| formula | symmetry | system | functional | result | experimental value |
|---|---|---|---|---|---|
| ZrTe2 | R-3m | +1% equibiaxial strain in (0001) | r2SCAN+D3(BJ) | computed E_g 0.00 eV | - |
| V3Zr3N4 | R32 | - | HSE06 | electronic density of states near the Fermi level (within about 0.2 eV) 0.460 states/eV per atom | - |
| Ni6GaAs | P4/mmm | - | r2SCAN | computed E_g 0.00 eV | - |
| B-V2O5 | C2/c | - | PBEsol | low-frequency dielectric constant 83.0 | V2O5 (Pmmn): static permittivity = 13.84 |